Computed values

Calculations on SiHI2 adsorbed on Si-terminated PtSi(011) (axes b < a < c) precovered with 3.8 CH2CHCH2 per nm² (1.58 nm² cell) with rev-vdW-DF2 yield a shortest bond between an Si atom of the adsorbate and an Si atom of the surface of 2.37 Å, a length of the longest I-Si bond within the adsorbed species of 2.50 Å and a d_Si–H of the adsorbed species of 1.49 Å.

Calculations on SiClCH3(ads) on TaSi2(10-12) with Si termination with rev-vdW-DF2 yield a shortest bond between an Si atom of the adsorbate and an Si atom of the surface of 2.38 Å, a shortest interfacial Si–Ta bond, adsorbate Si to surface Ta of 2.60 Å, a d_C–H of the adsorbed species of 1.10 Å, a d_C–Si of the adsorbed species of 1.88 Å and a d_Si–Cl of the adsorbed species of 2.11 Å.

With r2SCAN+rVV10, we obtain for the SiH2/NiSi(010) adsorption system, bare substrate, Pnma axes with b < a and b < c (coverage 0.89 per nm², intact) (remark: the thin slab distorts; the surface is metastable, as it has a lower form; at best metastable, as a reacted form is lower in r2SCAN+rVV10; a bond of the surface opens) a minimum Si–Si bond length, adsorbate to surface of 2.39 Å, a closest bonding distance of adsorbate Si to surface Ni of 2.27 Å, a closest bonding distance of adsorbate H to surface Ni of 1.63 Å and a largest adsorption-induced change in Si-H bond length of 0.139 Å.

Calculations on SiH2Cl adsorbed on Si-terminated tetragonal MoSi2(112) with rev-vdW-DF2 (remark: some starts fell apart, so it may be short-lived) yield a shortest bond between an Si atom of the adsorbate and an Si atom of the surface of 2.35 Å, a length of the longest Si-H bond within the adsorbed species of 1.50 Å and a d_Si–Cl of the adsorbed species of 2.09 Å.

Calculations on SiCl(ads) on TiSi(210) (Si-term., b < c < a) with rev-vdW-DF2 yield a shortest bond between an Si atom of the adsorbate and an Si atom of the surface of 2.40 Å, a shortest interfacial Si–Ti bond, adsorbate Si to surface Ti of 2.58 Å, a shortest interfacial Cl–Ti bond, adsorbate Cl to surface Ti of 2.44 Å and a d_Si–Cl of the adsorbed species of 2.26 Å.

Calculations on adsorbed SiBrI on the Si termination of C49-TiSi2(021) (indexed with a < c < b) with rev-vdW-DF2 yield a shortest bond between an Si atom of the adsorbate and an Si atom of the surface of 2.35 Å, a shortest interfacial Si–Ti bond, adsorbate Si to surface Ti of 2.50 Å, a shortest interfacial I–Si bond, adsorbate I to surface Si of 2.66 Å, a shortest interfacial I–Ti bond, adsorbate I to surface Ti of 2.99 Å, a d_Br–Si of the adsorbed species of 2.25 Å and a d_Si–I of the adsorbed species of 2.94 Å.

Calculations on SiClCH3 adsorbed on Si-terminated NiSi2(111) with rev-vdW-DF2 yield a shortest bond between an Si atom of the adsorbate and an Si atom of the surface of 2.43 Å, a shortest interfacial Si–Ni bond, adsorbate Si to surface Ni of 2.83 Å, a d_C–H of the adsorbed species of 1.10 Å, a d_C–Si of the adsorbed species of 1.89 Å and a d_Si–Cl of the adsorbed species of 2.13 Å.

Calculations on cyclo[CH(SiH)CHCHCHCH] adsorbed on Si-terminated ZrSi2(021) (axes c < a < b) with rev-vdW-DF2 yield a shortest bond between an Si atom of the adsorbate and an Si atom of the surface of 2.42 Å, a shortest interfacial Si–Zr bond, adsorbate Si to surface Zr of 2.80 Å, a shortest interfacial C–Si bond, adsorbate C to surface Si of 1.97 Å, a d_Si–H of the adsorbed species of 1.50 Å, a d_Si–C of the adsorbed species of 1.94 Å and a largest C-C bond length inside the adsorbate of 1.56 Å.

Calculations on SiH2(ads) on Mo3Si(110) with Si termination with rev-vdW-DF2 yield a shortest bond between an Si atom of the adsorbate and an Si atom of the surface of 2.36 Å, a shortest interfacial Si–Mo bond, adsorbate Si to surface Mo of 2.46 Å, a shortest interfacial H–Mo bond, adsorbate H to surface Mo of 1.84 Å and a length of the longest Si-H bond within the adsorbed species of 1.70 Å.

Calculations on SiBr2(ads) on NbSi2(10-12) with Si termination with rev-vdW-DF2 yield a shortest bond between an Si atom of the adsorbate and an Si atom of the surface of 2.41 Å, a shortest interfacial Si–Nb bond, adsorbate Si to surface Nb of 2.52 Å, a shortest interfacial Br–Nb bond, adsorbate Br to surface Nb of 2.88 Å and a length of the longest Br-Si bond within the adsorbed species of 2.38 Å.

With rev-vdW-DF2, we obtain for SiH3SiH2/CoSi2(111) (Si termination, CH2CHCH2 precoverage 6.3 nm⁻²) (1.12 nm² cell) (remark: the surface itself rearranges; the layer rearranges into a higher form than its reference, and a lower one may exist; the search may have missed a lower arrangement of the layer) a shortest bond between an Si atom of the adsorbate and an Si atom of the surface of 2.46 Å, a length of the longest Si-H bond within the adsorbed species of 1.50 Å and a Si–Si bond length in the adsorbate of 2.36 Å.

With rev-vdW-DF2, we obtain for SiClCH3(ads) on Si-terminated WSi2(112), tetragonal phase a shortest bond between an Si atom of the adsorbate and an Si atom of the surface of 2.28 Å, a shortest interfacial Si–W bond, adsorbate Si to surface W of 2.58 Å, a d_C–H of the adsorbed species of 1.10 Å, a d_C–Si of the adsorbed species of 1.88 Å and a d_Si–Cl of the adsorbed species of 2.12 Å.

Calculations on SiI3CH3(ads) on HfSi(210) (Si-term., b < c < a) with rev-vdW-DF2 (remark: an adsorbate has partly split; some starts fell apart, so it may be short-lived) yield a shortest bond between an Si atom of the adsorbate and an Si atom of the surface of 2.45 Å, a shortest interfacial I–Hf bond, adsorbate I to surface Hf of 2.94 Å, a d_C–H of the adsorbed species of 1.10 Å, a d_C–Si of the adsorbed species of 1.90 Å and a length of the longest Si-I bond within the adsorbed species of 2.97 Å.

With rev-vdW-DF2, we obtain for atomic Si adsorbed on Co/Si-terminated CoSi(100) a shortest bond between an Si atom of the adsorbate and an Si atom of the surface of 2.38 Å and a shortest interfacial Si–Co bond, adsorbate Si to surface Co of 2.39 Å.